Computed values

[HSE06 on r2SCAN geometries] amorphous form of InGaZnO4, Zn atom (bonded to 3 O; to 4 O without the defect; 2.28 Å from the defect) at an O vacancy (charge 0; the missing O was bonded to 2 Ga and 2 Zn; nearest metals Ga at 1.4 Å, Zn at 1.6 Å, Zn at 2.3 Å, Ga at 2.4 Å and Zn at 3.5 Å) (remark: such values missed their lab check; a learned potential made the glass): electric quadrupole interaction constant C_Q(⁶⁷Zn) = 50.2 MHz